DFT results

crystal, symmetry, system, method, calculated largest eigenvalue gap in the neighborhood of the Fermi level [eV], calculated HOMO-LUMO energy gap ΔEHL [eV]
Hg₂Cd₂SeTe₃, "Pmm2, orthorhombic", "neutral V_{Te} (site 2 of 2), 32-atom supercell", r2SCAN+D3(BJ), 0.823, 0.823
MgAgCl₃ (magnesium silver chloride), "P-31m, trigonal", -, DD-r2SCANH, 6.037, 6.037
Cs₂Li₂HfSe₄ (cesium lithium hafnium selenide), "C222, orthorhombic", "neutral Oᵢ, 36-atom supercell", r2SCAN+rVV10, 2.764, 2.764
InGaAl₂N₄ (indium gallium aluminum nitride), "I-4, tetragonal", "neutral V_{Ga}, 32-atom supercell", mBJ, 0.934, 0.000